Si-I, vanadium interstitial, charge +1, spin 2, about D2d symmetry, nucleus: Si with 4 Si at 2.35 to 2.36 Å, 4.52 Å from the atom with the most spin, mean of 8 alike | PBEsol on HSE06 geometries (remark: the ground state is unsure; not a gapped ground state in this method) | net spin on the atom (in its Voronoi cell): 0.010 electrons